Simulation summary

According to DFT (PBEsol), a neutral vacant scandium site (site 1 of 7) in Sc14HfTi (Amm2) (relative to the pure elements, supercell of 32 atoms) has a formation energy of 1.82 eV.

At the vdW-DF2 level, In substituting for Zn in Ag4Zn (C2/m) (1 in 7) shows a density of states within about 0.4 eV of the Fermi level of 0.265 states/eV per atom.

According to MACE-MPA-0 (machine-learned potential), a neutral vacant iron site in tetragonal Heusler FeRh2Sn (relative to the pure elements, supercell of 32 atoms) has a formation energy of 0.43 eV.

At the r²SCAN+SOC level, substitutional bismuth on the tellurium site (site 1 of 5) in Zn7Se2Te5 (Cm) (on 1 of 15 sublattice sites) (remark: doubtful: it includes the strain energy of another functional's geometry) shows a substitution energy of 2.03 eV.

According to HSE12s, MnFe3Ni2 (110) (P4mm) (t_film = 8.0 Å) has a density of states within about 0.2 eV of the Fermi level of 0.226 states/eV per atom, a spin polarisation near the Fermi level of 2.16 % and a largest spin moment on one atom of 4.228 μB.

According to BEEF-vdW, Sc2TiSnN (P4/mmm) has a density of states within about 0.4 eV of the Fermi level of 0.832 states/eV per atom.

According to r2SCAN meta-GGA, AuCuIn2Te4 (Fmm2) has a volume of 31.8 Å³ per atom.

According to r2SCAN meta-GGA, NaAgF2 (R-3m) has a lowest optical phonon at the zone centre (negative if imaginary) of 83.40 cm⁻¹.

At the DFT (PBEsol) level, Ga6Al9As2P10Sb3 (P1) (widely separated impurity pair) (remark: doubtful: the reference from which the result counts may be unsound) shows an interaction energy of the pair (negative for attraction) of 0.025 eV.

According to DFT (PBEsol), SnGe4S2Te3 (R3m) has a hole mass (harmonic mean over directions) of 0.114 m_e.

According to HSE06 hybrid DFT, Li5AgV2S6Se2 (Cm) has a theoretical band gap of 2.43 eV.

At the r2SCAN meta-GGA level, substitutional platinum on the iron site in LiLa2FeO6 (R-3) (on 1 of 4 sublattice sites) (remark: not the ground state; doubtful) shows a substitution energy of 3.42 eV.

At the HSE06 hybrid DFT level, BaLa2Te4 (Cmcm) shows a theoretical widest gap near the Fermi level of 1.369 eV and a theoretical gap between filled and empty levels of 1.369 eV.

According to HSE03+SOC, YZrBi (100) (I4/mmm) (t_film = 4.3 Å) has a theoretical band gap of 0.00 eV.

At the DFT (PBEsol) level, La5AsP3Sb (Cm) shows a formation energy of -1.47 eV per atom.

At the DFT (PBEsol) level, a neutral bismuth-on-magnesium antisite defect in Mg3Rh3Bi (R-3m) (relative to the pure elements, supercell of 28 atoms) shows a formation energy of 1.48 eV.

According to DFT (PBEsol), MgSnCoF6 (11-20) (P312) (t_film = 5.3 Å) has a net magnetic moment of 0.33 μB per atom.

According to SOGGA, substitutional calcium on the lanthanum site in MgLaPd2Ga (I-4m2) (on 1 of 5 sublattice sites) (remark: doubtful: it includes the strain energy of another functional's geometry) has a substitution energy of 0.41 eV.

At the MACE-MPA-0 (machine-learned potential) level, Ge substituting for Al in Y2CoAl (P4/mmm) (1 in 8) shows a substitution energy of -0.57 eV.

According to r2SCAN meta-GGA, substitutional indium on the zinc site (site 2 of 2) in ZrPd5Zn4 (P4/mmm) (on 1 of 16 sublattice sites) has a substitution energy of 0.36 eV.

At the r2SCAN meta-GGA level, Ta4In (I4/m) shows a lattice constant a of 7.332 Å, a lattice constant c of 3.495 Å, a density of 14.82 g/cm³, a mean distance to the nearest neighbour of 2.850 Å and a shortest distance between two atoms of 2.825 Å.

According to HSE06 hybrid DFT, substitutional selenium on the tellurium site (3-fold site) in Cr4VTe8 (P-3m1) (on 1 of 16 sublattice sites) has a substitution energy of -0.44 eV.

At the DFT-LDA level, L12 YPd3 (111) (t_film = 9.4 Å) shows a density of states within about 0.2 eV of the Fermi level of 0.501 states/eV per atom.

According to PET-MAD-S 1.6 (machine-learned potential), BaIr2In5 (Immm) has a shear modulus (Hill average) of 30.28 GPa, a Young's modulus (Hill average) of 78.60 GPa, a Poisson's ratio (Hill average) of 0.298, a longitudinal speed of sound in a polycrystal of 3.355 km/s, a transverse speed of sound in a polycrystal of 1.800 km/s and an elastic Debye temperature of 206.5 K.